Relaxed structures from a DFT study of Zn(C2H5)2 adsorbed on Mo(110) precovered with 2.9 (CH3)3CN per nm²

They can include metastable forms and reference structures, such as a clean host or a free molecule. Learned potentials proposed many of the starting structures, and made any amorphous part.

A slab (C24H55Mo100N5Zn), relaxed in rev-vdW-DF2 with the first 50 atoms held:
185
Lattice="13.6343 0 0 -4.5448 12.8545 0 0 0 32.5" pbc="T T F"
Mo 0 0 6
Mo 2.727 0 6
Mo 5.454 0 6
Mo 8.181 0 6
Mo 10.907 0 6
Mo -0.909 2.571 6
Mo 1.818 2.571 6
Mo 4.545 2.571 6
Mo 7.272 2.571 6
Mo 9.998 2.571 6
Mo -1.818 5.142 6
Mo 0.909 5.142 6
Mo 3.636 5.142 6
Mo 6.363 5.142 6
Mo 9.089 5.142 6
Mo -2.727 7.713 6
Mo 0 7.713 6
Mo 2.727 7.713 6
Mo 5.454 7.713 6
Mo 8.181 7.713 6
Mo -3.636 10.284 6
Mo -0.909 10.284 6
Mo 1.818 10.284 6
Mo 4.545 10.284 6
Mo 7.272 10.284 6
Mo 0.909 1.286 8.227
Mo 3.636 1.286 8.227
Mo 6.363 1.286 8.227
Mo 9.089 1.286 8.227
Mo 11.816 1.286 8.227
Mo 0 3.856 8.227
Mo 2.727 3.856 8.227
Mo 5.454 3.856 8.227
Mo 8.181 3.856 8.227
Mo 10.907 3.856 8.227
Mo -0.909 6.427 8.227
Mo 1.818 6.427 8.227
Mo 4.545 6.427 8.227
Mo 7.272 6.427 8.227
Mo 9.999 6.427 8.227
Mo -1.818 8.998 8.227
Mo 0.909 8.998 8.227
Mo 3.636 8.998 8.227
Mo 6.363 8.998 8.227
Mo 9.089 8.998 8.227
Mo -2.727 11.569 8.227
Mo 0 11.569 8.227
Mo 2.727 11.569 8.227
Mo 5.454 11.569 8.227
Mo 8.181 11.569 8.227
Mo 2.747 0.008 10.421
Mo 8.172 0.02 10.398
Mo 4.527 2.566 10.421
Mo 12.695 2.564 10.444
Mo 11.814 5.144 10.445
Mo -0.008 7.701 10.447
Mo 2.722 7.737 10.445
Mo 8.181 7.713 10.384
Mo 10.898 -0.001 10.464
Mo 1.803 2.576 10.461
Mo 7.265 2.573 10.48
Mo 9.997 2.578 10.482
Mo 0.906 5.141 10.47
Mo 3.632 5.15 10.489
Mo 6.362 5.127 10.469
Mo 9.091 5.143 10.485
Mo 5.457 7.716 10.462
Mo 10.901 7.712 10.468
Mo -3.632 10.291 10.462
Mo -0.91 10.282 10.49
Mo 1.816 10.28 10.469
Mo 4.536 10.3 10.462
Mo 7.28 10.279 10.466
Mo -4.536 12.848 10.459
Mo 0.916 12.853 10.46
Mo 0.914 1.285 12.556
Mo 3.631 1.3 12.565
Mo 6.365 1.283 12.573
Mo 9.065 1.28 12.644
Mo 11.865 1.262 12.628
Mo -0.02 3.865 12.628
Mo 9.981 6.423 12.587
Mo -0.984 6.458 12.594
Mo 4.481 6.494 12.604
Mo 7.298 6.482 12.621
Mo -1.747 8.963 12.631
Mo 6.355 9.003 12.576
Mo 9.057 8.98 12.624
Mo -0.095 11.626 12.623
Mo 2.742 11.599 12.616
Mo 5.446 11.559 12.561
Mo 2.769 3.823 12.661
Mo 10.883 3.829 12.692
Mo 5.415 3.874 12.659
Mo 8.121 3.891 12.686
Mo 1.792 6.407 12.664
Mo 0.901 8.995 12.673
Mo 3.628 8.983 12.651
Mo -2.718 11.562 12.651
Mo 8.163 11.577 12.658
N 10.494 2.141 13.949
N 1.373 4.776 13.943
N 6.721 4.947 13.935
N 2.258 10.037 13.929
N 9.565 10.553 13.924
H 4.698 6.286 15.036
H -0.938 5.262 15.242
H -1.964 9.528 15.243
H 0.211 2.793 15.342
H 6.15 7.29 15.343
H 0.481 11.547 15.343
C 10.428 2.021 15.44
C 1.182 4.756 15.425
C 6.523 5.139 15.405
H 10.324 8.358 15.437
C 2.193 10.192 15.416
C 9.707 10.458 15.407
H 2.058 12.382 15.394
H 8.64 0.778 15.464
H 8.315 2.522 15.476
H 4.919 3.662 15.473
H 0.132 6.659 15.498
H -2.398 12.01 15.54
H 6.374 12.754 15.496
H 12.338 0.975 15.552
H 10.482 4.198 15.621
C 5.63 6.363 15.634
H 0.356 9.043 15.629
H 4.214 11.006 15.568
H 1.944 2.735 15.7
H 2.639 6.341 15.739
H 8.356 6.29 15.657
H 4.13 9.235 15.721
H 7.963 9.174 15.653
H -4.064 12.62 15.674
C -0.043 5.61 15.783
H 1.852 8.08 15.752
C -2.932 9.343 15.754
H 7.605 10.912 15.784
C 1.501 11.512 15.778
C 11.301 0.849 15.903
C 8.985 1.745 15.867
H 6.504 3.006 15.895
C 1.019 3.302 15.894
H 3.287 4.699 15.933
H 12.024 3.388 15.954
C 5.86 3.888 16.001
H 8.543 4.55 15.974
C 1.389 9.038 16.016
C 8.344 10.136 16.035
C 3.619 10.177 15.984
C -3.397 11.791 15.955
C 10.941 3.31 16.085
C 2.414 5.335 16.119
C 7.867 5.403 16.093
H 5.324 6.444 16.69
H -2.732 9.313 16.838
H -0.255 5.574 16.864
H 1.402 11.609 16.871
H 11.309 0.786 17.003
H 8.896 1.718 16.966
H 0.796 3.261 16.973
H 5.639 4.035 17.07
H 1.35 9.119 17.115
H 8.432 10.074 17.131
H 3.597 10.271 17.082
H -3.32 11.754 17.054
H 10.724 3.324 17.165
H 2.25 5.397 17.207
H 7.714 5.576 17.17
H -1.083 11.632 18.034
H -0.015 10.603 19.003
H -2.446 9.807 19.137
C -0.864 11.303 19.064
H -0.511 12.19 19.615
C -2.088 10.662 19.739
H -2.927 11.38 19.765
Zn -1.79 10.031 21.561
H -0.375 7.542 22.905
H -2.115 7.296 23.11
C -1.479 9.386 23.373
C -1.252 7.869 23.484
H -0.608 9.928 23.779
H -2.337 9.689 23.996
H -1.084 7.555 24.528

A slab (C24H55Mo100N5Zn), relaxed in rev-vdW-DF2 with the first 50 atoms held:
185
Lattice="13.6343 0 0 -4.5448 12.8545 0 0 0 32.5" pbc="T T F"
Mo 0 0 6
Mo 2.727 0 6
Mo 5.454 0 6
Mo 8.181 0 6
Mo 10.907 0 6
Mo -0.909 2.571 6
Mo 1.818 2.571 6
Mo 4.545 2.571 6
Mo 7.272 2.571 6
Mo 9.998 2.571 6
Mo -1.818 5.142 6
Mo 0.909 5.142 6
Mo 3.636 5.142 6
Mo 6.363 5.142 6
Mo 9.089 5.142 6
Mo -2.727 7.713 6
Mo 0 7.713 6
Mo 2.727 7.713 6
Mo 5.454 7.713 6
Mo 8.181 7.713 6
Mo -3.636 10.284 6
Mo -0.909 10.284 6
Mo 1.818 10.284 6
Mo 4.545 10.284 6
Mo 7.272 10.284 6
Mo 0.909 1.286 8.227
Mo 3.636 1.286 8.227
Mo 6.363 1.286 8.227
Mo 9.089 1.286 8.227
Mo 11.816 1.286 8.227
Mo 0 3.856 8.227
Mo 2.727 3.856 8.227
Mo 5.454 3.856 8.227
Mo 8.181 3.856 8.227
Mo 10.907 3.856 8.227
Mo -0.909 6.427 8.227
Mo 1.818 6.427 8.227
Mo 4.545 6.427 8.227
Mo 7.272 6.427 8.227
Mo 9.999 6.427 8.227
Mo -1.818 8.998 8.227
Mo 0.909 8.998 8.227
Mo 3.636 8.998 8.227
Mo 6.363 8.998 8.227
Mo 9.089 8.998 8.227
Mo -2.727 11.569 8.227
Mo 0 11.569 8.227
Mo 2.727 11.569 8.227
Mo 5.454 11.569 8.227
Mo 8.181 11.569 8.227
Mo 1.82 2.583 10.397
Mo 10.015 2.577 10.429
Mo 6.333 5.129 10.444
Mo 11.794 5.133 10.424
Mo 5.456 7.712 10.444
Mo -3.638 10.306 10.438
Mo 1.825 10.285 10.381
Mo 7.277 10.262 10.443
Mo 2.725 0.019 10.458
Mo 8.191 0.012 10.464
Mo 10.912 0 10.488
Mo 13.626 0.001 10.468
Mo -0.899 2.565 10.465
Mo 4.536 2.57 10.466
Mo 7.281 2.563 10.462
Mo 0.903 5.142 10.48
Mo 9.076 5.146 10.465
Mo 3.634 5.15 10.487
Mo -0.003 7.697 10.466
Mo 2.729 7.713 10.485
Mo 8.18 7.706 10.466
Mo 10.902 7.715 10.487
Mo -0.903 10.286 10.462
Mo 4.545 10.279 10.464
Mo 0.922 12.85 10.464
Mo 0.923 1.314 12.627
Mo 3.616 1.273 12.568
Mo 2.71 3.842 12.645
Mo 5.508 3.835 12.631
Mo 0.002 3.864 12.562
Mo 8.192 3.859 12.565
Mo 10.902 3.857 12.564
Mo 7.265 6.431 12.624
Mo -1.859 9.044 12.606
Mo 3.63 8.98 12.581
Mo 6.306 9.025 12.599
Mo 0.949 9.054 12.62
Mo -2.692 11.518 12.587
Mo 2.693 11.548 12.621
Mo 5.514 11.52 12.593
Mo 0.01 11.564 12.575
Mo 6.348 1.296 12.66
Mo 9.104 1.265 12.665
Mo 11.778 1.305 12.661
Mo -0.956 6.436 12.661
Mo 4.521 6.397 12.691
Mo 10.029 6.41 12.672
Mo 1.745 6.474 12.69
Mo 9.084 9.011 12.66
Mo 8.194 11.57 12.685
N 7.726 0.254 13.929
N 13.23 0.356 13.944
N 4.124 4.717 13.949
N 8.605 7.415 13.939
N 0.314 7.551 13.936
H -1.657 8.974 15.048
H 6.235 7.777 15.174
H 5.063 11.688 15.212
H 7.176 9.283 15.336
C 7.843 0.109 15.412
C 13.379 0.373 15.433
H 1.914 0.683 15.429
H 4.497 2.451 15.447
H 2.251 3.338 15.427
C 4.04 4.574 15.437
C 8.393 7.487 15.417
C 0.116 7.735 15.41
H -0.165 9.901 15.376
H 3.539 10.791 15.426
H -3.128 11.825 15.395
H 9.571 1.437 15.54
H 0.137 2.522 15.505
H 5.938 3.499 15.543
H 1.92 5.082 15.455
H 7.592 5.451 15.475
H -1.575 6.354 15.486
H 9.648 9.255 15.642
H 1.386 11.947 15.637
H 12.057 2.092 15.693
H 4.096 6.743 15.695
C 7.086 8.242 15.696
H 1.997 8.797 15.673
C -0.725 8.994 15.652
H 8.016 11.227 15.678
C 4.09 11.692 15.741
H 5.827 0.862 15.781
H 8.008 2.256 15.773
C 2.59 4.302 15.845
H -0.014 5.592 15.84
H 9.325 5.562 15.825
H 6.814 12.537 15.82
C -3.371 12.819 15.818
C 4.894 3.382 15.881
H 10.485 7.71 15.947
C 8.568 1.333 15.99
C -0.551 1.787 15.954
H 5.648 5.919 15.962
C 8.355 6.061 15.986
C -0.604 6.507 15.989
H 2.105 7.05 15.987
C 1.898 12.841 16.028
C 4.566 5.84 16.115
C 1.467 7.933 16.105
C 9.541 8.25 16.082
C 7.844 12.245 16.062
H -1.033 9.072 16.708
H 6.856 8.273 16.774
H 4.295 11.622 16.822
H 2.49 4.262 16.941
H -3.265 12.76 16.913
H -0.44 1.823 17.05
H 4.89 3.292 16.979
H 8.686 1.236 17.081
H 8.138 6.075 17.066
H -0.785 6.636 17.068
H 1.968 12.76 17.125
H 4.374 5.811 17.2
H 1.319 8.109 17.183
H 9.353 8.358 17.163
H 7.956 12.228 17.158
H 2.959 3.013 19.053
H 4.528 3.807 19.271
H 3.031 4.708 19.56
C 3.51 3.724 19.688
H 4.024 2.297 21.248
C 3.532 3.281 21.158
H 4.148 3.978 21.752
Zn 1.785 3.165 22.013
H -0.735 3.148 22.139
C 0.055 3.069 22.904
H -0.046 2.059 23.334
H -0.1 5.153 23.587
C -0.163 4.132 23.993
H -1.154 4.036 24.467
H 0.586 4.06 24.795
